Si vacancy near the interface of HfO₂/SiO₂ on Si (110), 0.8 Å into the Si from interface 1, the upper (110) face of Si against SiO2, at a site bonded to 1 O + 3 Si / HSE06 (remark: one site in one model; one charge is only metastable; includes a wider rearrangement of the stack; this method missed its lab check; includes rebonding) / vertical charge transition level above the Si VBM (charge +1 → 0) 0.66 eV / E_relax after vertical transition (+1 → 0) 0.94 eV / ΔQ (+1/0) 24.1 amu^½ Å
W on Si's site near the interface of SiO2 on Si(001) (model 3), at a depth of 1.4 Å in amorphous SiO₂ from interface 2, 4-fold coordinated by O / HSE06 (remark: one site in one model; one charge is only metastable; a lower electronic state wasn't relaxed; not converged with the cell's size; this method missed its lab check) / vertical charge transition level above the Si VBM (charge +2 → +1) -0.17 eV / E_relax after vertical transition (+2 → +1) 0.58 eV / ΔQ (+2/+1) 3.3 amu^½ Å